Computed values

An H atom (neighbours Ga at 1.68 Å (which has 4 O), Ga at 1.79 Å (4 O); nearest O at 2.43 and 2.60 Å) at an O vacancy holding two H (charge +2; as one H on metal and a hydroxyl; the missing O was bonded to 3 Ga; nearest metals Ga at 1.9 Å, Ga at 2.0 Å, Ga at 2.1 Å, Zn at 3.0 Å and Ga at 3.1 Å) in amorphous Ga-Zn-O with Ga:Zn = 5:1 was studied in DFT-r2SCAN (remark: such values missed their lab check, which had only other elements; a learned potential made the glass), where its C_Q(²H) equals 0.070 MHz and its electric field gradient asymmetry parameter equals 0.35.